DFT results

crystal	symmetry	experiment	theory	result
BaTiMnSb2O	Pmmm	-	r2SCAN meta-GGA	density ρ 6.008 g/cm³; mean nearest-neighbour (NN) spacing 2.552 Å; lattice constant a 3.982 Å; b 4.384 Å; c-axis length 7.911 Å; mean bond length between the Sb site and its 4 nearest neighbours 2.852 Å
ordered BiTe0.5S1.5	P1	-	DFT (PBEsol)	density ρ 6.183 g/cm³; mean nearest-neighbour (NN) spacing 2.546 Å; lattice constant a 6.992 Å; c-axis length 8.091 Å; nearest-neighbor distance averaged over S atoms 2.424 Å; nearest-neighbor distance averaged over Te atoms 2.707 Å
SnPb5SiO8	Imm2	-	r2SCAN meta-GGA	density ρ 7.337 g/cm³; mean nearest-neighbour (NN) spacing 1.974 Å; lattice constant a 7.409 Å; b 7.510 Å; c-axis length 10.66 Å; average distance from Sn to its 2 nearest neighbors 2.043 Å
half-Heusler CuMgSb	-	a = 6.152 Å (cubic fluorite-like)	r2SCAN meta-GGA	density ρ 5.882 g/cm³; mean nearest-neighbour (NN) spacing 2.679 Å; lattice constant a 6.186 Å; mean bond length between the Mg site and its 4 nearest neighbours 2.679 Å